cubic Sr2ZnMoO6; DFT (PBE) (remark: without LO-TO splitting); maximum zone-center phonon frequency (no LO-TO splitting) 799 1/cm
rhombohedral nickel subselenide, -0.5% biaxial strain in the (0001) plane; DFT-LDA (remark: without LO-TO splitting); maximum zone-center phonon frequency (no LO-TO splitting) 298 1/cm
ordered CdS0.25Se0.5Te0.25 [No. 156]; r2SCAN meta-GGA (remark: without LO-TO splitting); maximum zone-center phonon frequency (no LO-TO splitting) 272 1/cm
Co-Ag-Al compound Co2AgAl2 [No. 166]; EAM (force field) (remark: doubtful: it relaxed to a cell whose proportions differ from the given one's by over 8%; without LO-TO splitting); maximum zone-center phonon frequency (no LO-TO splitting) 293 1/cm
MgGeSe2 [P3m1]; PET-MAD-S 1.6 (machine-learned potential) (remark: without LO-TO splitting); maximum zone-center phonon frequency (no LO-TO splitting) 228 1/cm
WC-type VN [P-6m2]; DFT (PBE) (remark: without LO-TO splitting); maximum zone-center phonon frequency (no LO-TO splitting) 584 1/cm
W-Co-Al compound WCo2Al [No. 225]; MACE-MPA-0 (machine-learned potential) (remark: without LO-TO splitting); maximum zone-center phonon frequency (no LO-TO splitting) 317 1/cm
ferroelectric LiTaO3 [R3c]; DFT (PBE) (remark: without LO-TO splitting); maximum zone-center phonon frequency (no LO-TO splitting) 886 1/cm